Computed values

1. NaYPuBr$_6$ (P$\bar{3}$1c): r²SCAN+rVV10 shortest Y–Br bond length 2.80 Å, shortest Na–Br bond length 2.96 Å, shortest Pu–Br bond length 2.98 Å
2. Fe$_3$Pu(BO$_3$)$_4$ (C2): r²SCAN+U shortest B–O bond length 1.36 Å, shortest Fe–O bond length 1.96 Å, shortest Pu–O bond length 2.38 Å
3. AmP7 (P21/c): r²SCAN shortest P–P distance 2.19 Å, shortest Am–P bond length 3.00 Å
4. V$_3$AsO$_9$ (Cc): r²SCAN shortest V–O bond length 1.58 Å, shortest As–O bond length 1.79 Å
5. alluaudite-type NaCu$_4$(AsO$_4$)$_3$: r²SCAN+U shortest As–O bond length 1.68 Å, shortest Cu–O bond length 1.91 Å, shortest Na–O bond length 2.47 Å
6. CuInSn (C2/m): r²SCAN shortest Cu–Cu distance 2.54 Å, shortest Cu–Sn bond length 2.65 Å, shortest Cu–In bond length 2.75 Å
7. Ca$_2$RhIr$_2$ (Immm): r²SCAN shortest Ir–Ir distance 2.41 Å, shortest Rh–Ir bond length 2.63 Å, shortest Ca–Rh bond length 3.02 Å
8. GdCuSnSe$_3$ (Cmcm): r²SCAN shortest Cu–Se bond length 2.44 Å, shortest Gd–Se bond length 2.89 Å, shortest Sn–Se bond length 3.05 Å